Computed values

compound; space group; case; functional; remark; result
CuFSrTe; P4/nmm; +1.2% [100] uniaxial strain; GGA-PBEsol; -; ε(0) 13.9
Al2CoFeMn2; I4/mmm; -; MS-PBEl; doubtful: it includes the strain energy of another functional's geometry; E_mix (ref. FeCo3Al2 and FeMn3Al2, both P4/mmm) 82.75 meV/atom
Al3Co2Ru; P4/mmm; -; mBEEF; -; atomic volume 11.9 Å^3/atom
As3Ge2Mg2P; C2; -; GGA-PBEsol; -; formation energy from the elements -0.25 eV/atom